Computed values

Formula, Symmetry, Case, Theory, Remark, Result
silicon carbodiimide nitride, "Aea2, orthorhombic", "substitutional tungsten impurity at the carbon site, for atomic reservoirs at Δμ(W) = -1.76 eV and Δμ(C) = 0 eV, zero being the pure element", r2SCAN with HSE06 band edges, the host itself is unstable; the chemical potentials are unsure; not converged with the cell's size; not checked against measurements, formation energy with Fermi level at valence band top (charge +2) 0.67 eV; formation energy with Fermi level at valence band top (charge +1) 2.55 eV; formation energy with Fermi level at valence band top (charge 0) 4.92 eV; formation energy with Fermi level at valence band top (charge -1) 7.93 eV; formation energy with Fermi level at valence band top (charge -2) 11.79 eV; formation energy with Fermi level in mid gap 4.92 eV
tetragonal magnesium fluoride, -, "substitutional niobium impurity at the magnesium site, under the most favourable growth conditions for the dopant, Δμ_Nb = 0 eV and Δμ_Mg = -3.05 eV relative to the elemental phases", r2SCAN with HSE06 band edges, an unsure finite-size correction; not checked against measurements, formation energy with Fermi level at valence band top (charge +3) -10.53 eV; formation energy with Fermi level at valence band top (charge +2) -8.45 eV
zinc-blende boron phosphide, "F-43m, cubic", "substitutional niobium impurity at the boron site, under the most favourable growth conditions for the dopant, Δμ_Nb = -1.6 eV and Δμ_B = -0.35 eV relative to the elemental phases", r2SCAN with HSE06 band edges, not converged with the cell's size; not checked against measurements, formation energy with Fermi level at valence band top (charge +2) 5.35 eV; formation energy with Fermi level at valence band top (charge +1) 5.87 eV; formation energy with Fermi level at valence band top (charge 0) 6.53 eV; formation energy with Fermi level at valence band top (charge -1) 8.70 eV; formation energy with Fermi level at valence band top (charge -2) 11.18 eV; formation energy with Fermi level in mid gap 6.53 eV
paraguanajuatite (bismuth(III) selenide), -, "substitutional cerium impurity at the bismuth site, for atomic reservoirs at Δμ(Ce) = 0 eV and Δμ(Bi) = 0 eV, zero being the pure element", r2SCAN+rVV10 with HSE06 band edges + a polaron self-interaction correction, not checked against measurements, formation energy with Fermi level at valence band top (charge 0) -4.08 eV; formation energy with Fermi level in mid gap -4.08 eV